Computed values

Crystal  Space group  Method  Remark  Mixing energy relative to NpAs and NpP in the Pm-3m structure [meV atom⁻¹]
Np4AsP3  Im-3m  hybrid DFT (HSE06)  doubtful: it includes the strain energy of another functional's geometry  10.63